Calculated properties

HISS predicts that Zr2CoNiBi2 (P-4m2) has a density of states within about 0.4 eV of the Fermi level of 0.297 states/eV per atom.
rVV10 gives S-site Cl (Cl_S) (site 6 of 6) in TaWS3Se (Pm) (1 of 12 replaced) a density of states within about 0.4 eV of the Fermi level of 0.410 states/eV per atom.